First-principles data

## aqueous conversion of [Pt(C6H5N3)(OH)(H2O)2]⁺ (square planar, singlet, ligand bound by 1 ring N, protonated at ring N) to [Pt(C6H4N3)(H2O)3]⁺ (square planar, singlet, ligand bound by 1 ring N), balanced by liquid water; ligand, in any protonation state: benzotriazole
r²SCAN-D4/SMD//B3LYP-D4 with no outer waters results
remark: not checked against measurements
standard Gibbs energy change at 25 °C: 14.2 kJ/mol

## aqueous conversion of [Ba(NH3)(H2O)8]²⁺ (capped square antiprismatic, singlet) to [Ba(NH3)(H2O)6]²⁺ (capped trigonal prismatic, singlet), liquid water as the balancing species
ωB97M-V/SMD//B3LYP-D4 with no outer waters results
remark: not checked against measurements
standard Gibbs energy change at 25 °C: -12.0 kJ/mol